{"formula": "glassy InGaZnO₄", "case": "O atom (bonded to 1 In, 1 Ga and 1 Zn; 2.62 Å from the defect) at an O vacancy holding one H (charge -1; as H on metal; the missing O was bonded to 1 In, 2 Ga and 1 Zn; nearest metals Ga at 1.5 Å, Zn at 1.7 Å, In at 2.4 Å, Ga at 2.5 Å and Ga at 2.9 Å)", "xc": "LAK on r2SCAN geometries", "remark": "such values missed their lab check; a learned potential made the glass; it may ionize in a larger cell; metals trap two of the electrons, and in HSE06 such forms are almost never as stable as charge +1", "¹⁷O C_Q [MHz]": 5.04}
{"formula": "amorphous In-Ga mixed oxide with a molar In-to-Ga ratio of 2:1", "case": "O atom (bonded to 3 In and 1 Ga; 3.48 Å from the defect) at interstitial H (charge -1; as H on metal; nearest metals In at 1.8 Å, In at 2.0 Å, Ga at 2.7 Å, In at 3.5 Å and In at 3.6 Å)", "xc": "HSE06 on r2SCAN geometries", "remark": "such values missed their lab check; a learned potential made the glass; usually not the lowest form at this charge; includes a lasting rearrangement of the glass", "¹⁷O C_Q [MHz]": 3.18}
{"formula": "amorphous In-Zn oxide (In:Zn = 2:1)", "case": "O atom (neighbours In at 2.06 Å (which has 5 O), In at 2.18 Å (6 O), In at 2.19 Å (5 O), In at 2.25 Å (5 O); 2.39 Å from the defect) at an O vacancy holding two H (charge 0; as two H on metals; the missing O was bonded to 4 In; nearest metals In at 1.9 Å, In at 2.1 Å, In at 2.4 Å, In at 2.6 Å and In at 3.4 Å)", "xc": "LAK on r2SCAN geometries", "remark": "such values missed their lab check; a learned potential made the glass", "¹⁷O C_Q [MHz]": 1.81, "electric field gradient asymmetry parameter": 0.57}
{"formula": "amorphous Ga-Zn oxide (Ga:Zn = 2:1)", "case": "O atom (bonded to 2 Ga and 1 Zn; to 2 Ga without the defect; 3.97 Å from the defect) at interstitial H (charge +1; as a hydroxyl; nearest metals Ga at 2.3 Å, Zn at 2.6 Å, Zn at 2.6 Å, Ga at 3.1 Å and Zn at 3.1 Å)", "xc": "DFT-r2SCAN", "remark": "such values missed their lab check; a learned potential made the glass", "¹⁷O C_Q [MHz]": 5.30, "electric field gradient asymmetry parameter": 0.67}
{"formula": "In-Ga-Zn oxide (amorphous, 3:2:1 metal atomic ratio)", "case": "O atom (bonded to 2 In, 1 Ga and 1 Zn at 1.86 to 2.40 Å), defect-free, melt-quenched sample 4", "xc": "r2SCAN with semicore states", "remark": "such values missed their lab check; a learned potential made the glass", "¹⁷O C_Q [MHz]": 3.67}
{"formula": "amorphous In-Ga oxide (In:Ga = 1:1)", "case": "O atom (bonded to 2 In and 1 Ga; 3.14 Å from the defect) at an O vacancy holding two H (charge 0; as two H on metals; the missing O was bonded to 3 In and 1 Ga; nearest metals In at 1.9 Å, In at 2.1 Å, Ga at 2.4 Å, In at 2.5 Å and In at 3.9 Å)", "xc": "LAK on r2SCAN geometries", "remark": "such values missed their lab check; a learned potential made the glass", "¹⁷O C_Q [MHz]": 4.52}
{"formula": "In-Ga-Zn oxide (amorphous, 1:1:2 metal atomic ratio)", "case": "O atom (bonded to 1 In and 3 Zn; 3.36 Å from the defect) at interstitial H (charge +1; as a hydroxyl; nearest metals Zn at 2.4 Å, Zn at 2.4 Å, Zn at 2.5 Å, In at 2.7 Å and Zn at 2.8 Å)", "xc": "HSE06 on r2SCAN geometries", "remark": "such values missed their lab check; a learned potential made the glass; includes a lasting rearrangement of the glass", "¹⁷O C_Q [MHz]": -2.22}
{"formula": "amorphous Ga-Zn oxide (Ga:Zn = 1:5)", "case": "O atom (neighbours Ga at 1.83 Å (which has 4 O), Zn at 1.92 Å (4 O), Zn at 2.03 Å (4 O), Zn at 2.14 Å (3 O); 2.46 Å from the defect) at an O vacancy (charge 0; the missing O was bonded to 1 Ga and 2 Zn; nearest metals Zn at 1.6 Å, Zn at 1.6 Å, Ga at 2.4 Å, Zn at 2.7 Å and Zn at 2.8 Å)", "xc": "LAK on r2SCAN geometries", "remark": "such values missed their lab check; a learned potential made the glass", "¹⁷O C_Q [MHz]": -2.88, "electric field gradient asymmetry parameter": 0.15}
{"formula": "In-Ga-Zn oxide (amorphous, 2:1:3 metal atomic ratio)", "case": "O atom (bonded to 2 In and 1 Zn; 2.39 Å from the defect) at interstitial H (charge -1; as H on metal; nearest metals Zn at 1.6 Å, In at 1.9 Å, In at 3.1 Å, In at 3.3 Å and Zn at 3.5 Å)", "xc": "LAK on r2SCAN geometries", "remark": "such values missed their lab check; a learned potential made the glass; usually not the lowest form at this charge", "¹⁷O C_Q [MHz]": 4.52}
{"formula": "amorphous In-Ga mixed oxide with a molar In-to-Ga ratio of 3:1", "case": "O atom (of a hydroxyl; neighbours In at 2.16 Å (which has 6 O), In at 2.24 Å (4 O); H at 0.973 Å; 0.97 Å from the defect) at interstitial H (charge -1; as a hydroxyl; nearest metals In at 2.5 Å, Ga at 2.7 Å, In at 2.8 Å, In at 2.8 Å and In at 3.1 Å)", "xc": "HSE06 on r2SCAN geometries", "remark": "such values missed their lab check; a learned potential made the glass; metals trap two of the electrons, and in HSE06 such forms are almost never as stable as charge +1", "¹⁷O C_Q [MHz]": -6.54, "electric field gradient asymmetry parameter": 0.49}
{"formula": "In-Ga-Zn oxide (amorphous, 5:1:3 metal atomic ratio)", "case": "O atom (of a hydroxyl; neighbours Ga at 1.91 Å (which has 5 O), Zn at 2.00 Å (4 O), Zn at 2.10 Å (5 O); H at 1.102 Å; 1.1 Å from the defect) at interstitial H (charge -1; as a hydroxyl; nearest metals Ga at 2.3 Å, Zn at 2.4 Å, In at 2.7 Å, Zn at 2.8 Å and In at 2.9 Å)", "xc": "DFT-r2SCAN", "remark": "such values missed their lab check; a learned potential made the glass; it may ionize in a larger cell; metals trap two of the electrons, and in HSE06 such forms are almost never as stable as charge +1; includes a lasting rearrangement of the glass", "¹⁷O C_Q [MHz]": 2.95, "electric field gradient asymmetry parameter": 0.21}
{"formula": "amorphous Ga-Zn oxide (Ga:Zn = 1:2)", "case": "O atom (bonded to 1 Ga and 2 Zn; 3.19 Å from the defect) at an O vacancy holding two H (charge +2; as one H on metal and a hydroxyl; the missing O was bonded to 1 Ga and 3 Zn; nearest metals Ga at 1.7 Å, Zn at 2.3 Å, Zn at 2.8 Å, Zn at 3.0 Å and Zn at 3.4 Å)", "xc": "HSE06 on r2SCAN geometries", "remark": "such values missed their lab check; a learned potential made the glass", "¹⁷O C_Q [MHz]": 4.80}